DFT results

m-HfO2, Ca–Ta complex (Ca_Hf–Ta_Hf), charge 0, spin 1/2, about C1 symmetry, nucleus: Hf with 7 O at 1.97 to 2.38 Å, 2.11 Å from the atom with the most spin / HSE06 (remark: this charge is never the stable one) / net spin on the atom (in its Voronoi cell): -0.012 electrons / net s spin on the atom (in its PAW sphere): -0.001 electrons / net d spin on the atom (in its PAW sphere): -0.012 electrons
diamond cubic Si, Au–Te complex (Au_Si–Te_Si), charge +1, spin 1, about C3v symmetry, nucleus: Au with 3 Si at 2.40 Å and 1 Te at 2.74 Å, part of the defect and with the most spin / HSE06 (remark: the ground state is unsure) / net spin on the atom (in its Voronoi cell): 0.358 electrons / net s spin on the atom (in its PAW sphere): -0.010 electrons / net p spin on the atom (in its PAW sphere): 0.180 electrons / net d spin on the atom (in its PAW sphere): 0.061 electrons
ordered Hf0.5Zr0.5O2 (#7), N–Sc complex (N_O–Sc_Hf), polar orthorhombic phase, Hf and Zr in alternate (001) planes, charge +1, spin 1/2, on the O site with 2 Hf and 1 Zr at a mean 2.11 Å, about C1 symmetry, nucleus: Hf with 7 O at 2.08 to 2.29 Å, 3.1 Å from the atom with the most spin / DD-PBE0 on HSE06 geometries / net spin on the atom (in its Voronoi cell): 0.009 electrons
beta-Si3N4, Tc dopant on a Si site, charge -2, spin 1/2, about C1 symmetry, nucleus: Si with 4 N at 1.64 to 1.77 Å, 2.94 Å from the atom with the most spin / r²SCAN on HSE06 geometries / net spin on the atom (in its Voronoi cell): 0.007 electrons
m-ZrO2, Mg–Nb complex (Mg_Zr–Nb_Zr), charge -2, spin 1/2, about C1 symmetry, nucleus: O with 3 Zr at 2.13 to 2.27 Å and 1 Nb at 2.19 Å, 2.19 Å from the atom with the most spin / r²SCAN on HSE06 geometries / net spin on the atom (in its Voronoi cell): 0.029 electrons
4H-SiC (P63mc), Ag on Si's site, 4H polytype, charge -2, spin 1/2, on the hexagonal site of Si, about C1 symmetry, nucleus: Si with 4 C at 1.81 to 1.90 Å, 1.81 Å from the atom with the most spin, mean of 2 alike / r²SCAN on HSE06 geometries / net spin on the atom (in its Voronoi cell): 0.002 electrons
diamond-cubic Ge, vacancy–F complex (Va_Ge–F_i), at the measured lattice, charge 0, spin 1/2, about Cs symmetry, nucleus: Ge with 4 Ge at 2.44 to 2.46 Å, 4.03 Å from the atom with the most spin, mean of 2 alike / r²SCAN on HSE06 geometries (remark: sensitive to the k-mesh) / net spin on the atom (in its Voronoi cell): 0.034 electrons
quartz (SiO2) (#154), Ga–Cu complex (Ga_Si–Cu_i), charge -1, spin 1/2, about C1 symmetry, nucleus: Si with 4 O at 1.64 to 1.72 Å and 1 Cu at 2.34 Å, 2.34 Å from the atom with the most spin / HSE06 (remark: this charge is never the stable one) / net spin on the atom (in its Voronoi cell): 0.205 electrons / net s spin on the atom (in its PAW sphere): 0.032 electrons / net p spin on the atom (in its PAW sphere): 0.052 electrons / net d spin on the atom (in its PAW sphere): 0.024 electrons
HfSiO4 (#141), P–P complex (P_Si–P_Si), charge +1, spin 1/2, about C1 symmetry, nucleus: Si with 4 O at 1.62 to 1.63 Å, 5.51 Å from the atom with the most spin / HSE06 (remark: this charge is never the stable one) / net spin on the atom (in its Voronoi cell): 0.001 electrons
rutile SnO2, In–H complex (In_Sn–H_i), charge +1, spin 1/2, about C1 symmetry, nucleus: Sn with 6 O at 2.01 to 2.18 Å, 2.18 Å from the atom with the most spin / r²SCAN on HSE06 geometries / net spin on the atom (in its Voronoi cell): -0.007 electrons
cubic diamond (C), Al–Sn complex (Al_C–Sn_C), charge 0, spin 1/2, about Cs symmetry, nucleus: Sn with 6 C at 1.95 to 2.42 Å and 1 Al at 2.32 Å, part of the defect, 2.13 Å from the atom with the most spin / r²SCAN on HSE06 geometries / net spin on the atom (in its Voronoi cell): 0.017 electrons
rutile (TiO2), Mg–Mg complex (Mg_Ti–Mg_Ti), charge -1, spin 1/2, about C1 symmetry, nucleus: Mg with 6 O at 1.90 to 2.07 Å, part of the defect, 2.07 Å from the atom with the most spin / PBEsol on HSE06 geometries (remark: this charge is never the stable one) / net spin on the atom (in its Voronoi cell): 0.000 electrons
alpha-Al2O3 (R-3c), La on Al's site next to La on Al's site, charge -1, spin 1/2, about C1 symmetry, nucleus: La with 9 O at 2.17 to 3.02 Å, part of the defect, 3.29 Å from the atom with the most spin / r²SCAN on HSE06 geometries / net spin on the atom (in its Voronoi cell): 0.273 electrons
zinc-blende GaAs (F-43m), S on As's site next to interstitial H, charge +1, spin 1/2, about C3v symmetry, nucleus: Ga with 1 H at 1.76 Å and 3 As at 2.42 Å, 3.36 Å from the atom with the most spin / HSE06 (remark: this charge is never the stable one) / net spin on the atom (in its Voronoi cell): 0.154 electrons / net s spin on the atom (in its PAW sphere): 0.032 electrons / net p spin on the atom (in its PAW sphere): 0.212 electrons / net d spin on the atom (in its PAW sphere): 0.017 electrons